{"formula": "GaAlN2", "sg": "P3m1", "case": "uniaxial [11-20] strain of -0.75%", "xc": "LDA", "average Poisson strain [%]": 0.186}
{"formula": "2H-tungsten diselenide", "case": "uniaxial [0001] strain of -2.4%", "xc": "PBE+D3(BJ)", "average Poisson strain [%]": 0.167}
{"formula": "Cr3Fe3Ni2C2", "sg": "P-4m2", "case": "+0.8% uniaxial strain along [110]", "xc": "PBEsol", "remark": "doubtful", "average Poisson strain [%]": -0.214}
{"formula": "Hf2Ta5C7", "sg": "I4/mmm", "case": "uniaxial [110] strain of +1%", "xc": "PBE", "average Poisson strain [%]": -0.145}